electron-attachment-induced fragmentation of vapor-phase FCN into CF⁻ and neutral N, parent molecule: cyanogen fluoride
functional: PBE0-D3(BJ)//ωB97X-D3(BJ)
remark: not checked against measurements
thermochemical threshold energy at 0 K: 6.69 eV

diamond (C), boron interstitial (B(i)), 1E20 defects/cc, defect charge -1, free-carrier scattering off
functional: r²SCAN + T-matrix and Boltzmann transport
remark: this method missed its lab check on dopants that give free carriers
mean phonon-defect scattering rate from the force-constant change alone (4 THz): 0.29 ns⁻¹
mean phonon-defect scattering rate from the force-constant change alone (6 THz): 1.8 ns⁻¹
mean phonon-defect scattering rate from the force-constant change alone (8 THz): 7.7 ns⁻¹
mean phonon-defect scattering rate from the force-constant change alone (12 THz): 170 ns⁻¹
mean phonon-defect scattering rate from the force-constant change alone (16 THz): 130 ns⁻¹
mean phonon-defect scattering rate from the force-constant change alone (24 THz): 130 ns⁻¹

aqueous conversion of [Ba(C5H7O2)(H2O)7]⁺ (distorted tricapped trigonal prismatic, singlet, ligand bound by 2 carbonyl O) to [Ba(C5H7O2)(H2O)6]⁺ (dodecahedral, singlet, ligand bound by 2 carbonyl O), balanced by liquid water; ligand, in any protonation state: acetylacetonate
functional: PBE0-D3(BJ)/SMD//B3LYP-D4 with no outer waters
remark: not checked against measurements
standard Gibbs energy change at 25 °C: -2.1 kJ/mol

Si3Ge (P-4m2) with Al on 1.56% of the Ge sites (1.9×10²⁰ cm⁻³), ordered alloy, periodic array of neutral dopants, at the undoped r2SCAN lattice, no spin-orbit coupling
functional: TASK on r²SCAN geometries
remark: the same calculation in HSE06 missed its lab check
optical effective mass along c (undoped host with as many holes in rigid bands): 0.283 m_e
optical effective mass perpendicular to c (undoped host with as many holes in rigid bands): 0.288 m_e